First-principles data

r²SCAN+rVV10 gives Cs2TiTeSe2 [Cmcm] an electron density-of-states effective mass of 3.3 m_0, a conduction-band effective DOS at 300 K of 1.5e+20 cm⁻³, a ΔE to next CB of 0.46 eV, a hole effective mass mp* of 0.72 m_0, a hole density-of-states effective mass of 1.4 m_0 and an effective density of states for holes at T = 300 K of 4.2e+19 cm⁻³.
r²SCAN+rVV10 predicts that Na2TlCl3 [Pmc21] has an electron density-of-states effective mass of 0.97 m_0, a conduction-band effective DOS at 300 K of 2.4e+19 cm⁻³, a ΔE to next CB of 0.79 eV, a hole effective mass mp* of 1.8 m_0, a hole density-of-states effective mass of 1.6 m_0 and an effective density of states for holes at T = 300 K of 5.2e+19 cm⁻³.
r²SCAN+rVV10 predicts that C9H6Cu3O9 [P21/m] has an electron density-of-states effective mass of 6.0 m_0, a conduction-band effective DOS at 300 K of 3.7e+20 cm⁻³, an energy offset of the next same-spin conduction band of 0.00 eV, an energy distance to the bottom of the conduction band of opposite spin of 0.99 eV, a hole effective mass mp* of 5.5 m_0 and a hole density-of-states effective mass of 3.5 m_0.
r²SCAN+rVV10 gives C11H11NO3S2 [P-1] an electron density-of-states effective mass of 7.4 m_0, a conduction-band effective DOS at 300 K of 5e+20 cm⁻³, a ΔE to next CB of 0.09 eV, a hole effective mass mp* of 24 m_0, a hole density-of-states effective mass of 17 m_0 and an effective density of states for holes at T = 300 K of 1.7e+21 cm⁻³.
r²SCAN predicts that Yb2(SeO4)3 [P21/c] has an electron density-of-states effective mass of 17 m_0, a conduction-band effective DOS at 300 K of 1.8e+21 cm⁻³, an energy offset of the next same-spin conduction band of 0.00 eV, an energy distance to the bottom of the conduction band of opposite spin of 3.48 eV, a hole density-of-states effective mass of 16 m_0 and an effective density of states for holes at T = 300 K of 1.7e+21 cm⁻³.
r²SCAN gives AgAsOF4 [P21/c] an electron density-of-states effective mass of 0.50 m_0, a conduction-band effective DOS at 300 K of 9e+18 cm⁻³, a ΔE to next CB of 0.85 eV, a hole effective mass mp* of 9.7 m_0, a hole density-of-states effective mass of 12 m_0 and an effective density of states for holes at T = 300 K of 1e+21 cm⁻³.
r²SCAN predicts that MnPaP2N6 [C2/c] has an electron density-of-states effective mass of 3.9 m_0, a conduction-band effective DOS at 300 K of 1.9e+20 cm⁻³, an energy offset of the next same-spin conduction band of 0.38 eV, a hole effective mass mp* of 6.0 m_0, a hole density-of-states effective mass of 7.5 m_0 and an effective density of states for holes at T = 300 K of 5.2e+20 cm⁻³.
r²SCAN+rVV10 gives BaCaSbI [R-3m] an electron density-of-states effective mass of 1.3 m_0, a conduction-band effective DOS at 300 K of 3.9e+19 cm⁻³, a ΔE to next CB of 0.47 eV, a hole effective mass mp* of 7.2 m_0, a hole density-of-states effective mass of 10 m_0 and an effective density of states for holes at T = 300 K of 8e+20 cm⁻³.
r²SCAN+U predicts that SrMn6O12 [C2/m] has an electron density-of-states effective mass of 4.8 m_0, a conduction-band effective DOS at 300 K of 2.6e+20 cm⁻³, an energy offset of the next same-spin conduction band of 0.11 eV, a hole effective mass mp* of 3.7 m_0, a hole density-of-states effective mass of 6.3 m_0 and an effective density of states for holes at T = 300 K of 4e+20 cm⁻³.
r²SCAN+rVV10 predicts that BaMgGeS4 [Fdd2] has an electron density-of-states effective mass of 1.3 m_0, a conduction-band effective DOS at 300 K of 3.5e+19 cm⁻³, a ΔE to next CB of 0.38 eV, a hole effective mass mp* of 2.3 m_0, a hole density-of-states effective mass of 4.0 m_0 and an effective density of states for holes at T = 300 K of 2e+20 cm⁻³.
r²SCAN gives Ag5(PO4)Te [P4/nmm] an electron density-of-states effective mass of 0.30 m_0, a conduction-band effective DOS at 300 K of 4e+18 cm⁻³, a ΔE to next CB of 1.35 eV, a hole effective mass mp* of 0.52 m_0, a hole density-of-states effective mass of 1.5 m_0 and an effective density of states for holes at T = 300 K of 4.8e+19 cm⁻³.
r²SCAN+rVV10 predicts that (NH4)2SnF6 [P-3m1] has an electron density-of-states effective mass of 0.62 m_0, a conduction-band effective DOS at 300 K of 1.2e+19 cm⁻³, a ΔE to next CB of 4.15 eV, a hole effective mass mp* of 13 m_0, a hole density-of-states effective mass of 19 m_0 and an effective density of states for holes at T = 300 K of 2e+21 cm⁻³.